First-principles data

Within r²SCAN, tetragonal Gd2Cu2Cd (100) [P4/mbm] (terminated by a half-occupied layer of Cd over Cu) is found to have a mean in-plane tensile surface stress of 0.8 N/m.
Within r2SCAN+U, a random substitutional alloy of Ni2Si0.5Ge0.5O4 [Fd-3m] is found to have a site-averaged size of the atomic-sphere spin moment on nickel of 1.70 Bohr magnetons and a site-averaged size of the atomic-sphere spin moment on oxygen of 0.07 Bohr magnetons.
Within r2SCAN+rVV10 with HSE06 band edges, interstitial S in Sb2S3 [C2/m] (in the growth that favours it most) (remark: further charges may be stable) is found to have a midgap formation energy of 1.16 eV.
Within HSE06, orthorhombic BaTeSe3 (100) [Pnma] (terminated by Te over 3 Se, from the bulk band edges) is found to have an E_vac − E_VBM of 5.1 eV.
monoclinic K3Ta2S11 (001) [C2/c] (terminated by KS (out of KS2) over S (out of KS2), K, 2 S, KS, Ta2S2, 2 S, 4 S, 2 S, Ta2S2, KS, 2 S, K, KS2, KS2 and K) was studied in r2SCAN+rVV10, where its γ_surf equals 0.2 J/m^2.
Within r²SCAN, orthorhombic LaAlO3 (001) [Imma] (terminated by a half-occupied layer of O over O) is found to have an energy of occupied surface states above the valence band maximum of 0.28 eV and a mean in-plane tensile surface stress of 1.6 N/m.
tetragonal Ga2TeSe2 (110) [I4_1md] (terminated by a half-occupied layer of Se over Ga) was studied in r2SCAN+rVV10, where its outward relaxation of surface Se atoms relative to the slab center equals 0.03 Å.
rhombohedral SrCa2V2O8 (01-12) [R-3] (terminated by O over Ca, from the bulk band edges) was studied in HSE06, where its EA equals 2.3 eV.
Within r²SCAN, a neutral missing yttrium atom (VY) in orthorhombic YPdGa [Pnma] (yttrium chemical potential at its upper limit) is found to have an unrelaxed defect formation energy of 3.54 eV and a variation of the total magnetic moment of 0.0 Bohr magnetons.
triclinic C15H18N2O2S [P-1] was studied in r2SCAN+rVV10 with HSE06 band edges, where its p-type pinning energy E_pin(p) − E_VBM equals 1.41 eV and its n-type doping limit below the CBM equals 0.96 eV.
Within HSE06, nickel substituting for magnesium (NiMg) in olivine-type Mg2SiS4 (Wyckoff position 4a (0, 0, 0)) is found to have a (+/0) donor level above the valence band of 0.28 eV, a (+/0) donor level below the conduction band of 3.74 eV, a (0/-) acceptor level above the valence band of 3.18 eV and a (0/-) acceptor level below the conduction band of 0.85 eV.
Within HSE06, Ga on Zn's site next to Sn on In's site in InGaZnO4 [P2/m] (an ordered alloy) is found to have a pair binding energy for Fermi energy at the valence band edge (isolated defects minus complex) of -0.33 eV, a pair binding energy for Fermi energy at mid-gap (isolated defects minus complex) of -0.33 eV, a pair binding energy for Fermi energy at the conduction band edge (isolated defects minus complex) of -0.33 eV and a pair binding energy for neutral defects (isolated defects minus complex) of -0.33 eV.
A missing gallium atom (VGa) in luzonite-type In3GaAs4 [P-43m] was studied in r2SCAN+rVV10 with HSE06 band edges (remark: further charges may be stable), where its (+/3-) transition level above the valence band equals 0.53 eV and its (+/3-) transition level below the conduction band equals 0.05 eV.
A missing selenium atom (VSe) in orthorhombic AgInSeS [I2_12_12_1] was studied in DD-RSH-CAM (remark: further charges may be stable), where its (2+/0) transition level above the valence band equals 0.63 eV, its (2+/0) transition level below the conduction band equals 1.01 eV, its (0/-) acceptor level above the valence band equals 1.62 eV and its (0/-) acceptor level below the conduction band equals 0.03 eV.
The iridium self-interstitial (Ir(i)) in orthorhombic Ir2S3 [Pbcn] was studied in r2SCAN with HSE06 band edges, where its zero-phonon line for electron capture in charge state +1 equals 1.09 eV, its relaxation energy for electron capture in charge state +1 equals 0.32 eV, its ⟨ħω⟩ (e⁻ capture, initial q = +1) equals 15 meV, its classical ΔE_b for nonradiative electron capture at charge +1 equals 0.47 eV, its photoluminescence peak energy for radiative recombination of a conduction-band electron with the defect in charge state +1 equals 0.77 eV and its FWHM at 300 K of the luminescence from electron capture by a centre of charge +1 equals 0.31 eV.
Within r²SCAN, cubic BiNiSe (110) [P2_13] (terminated by Bi over Bi) is found to have a vacuum work function of 4.1 eV.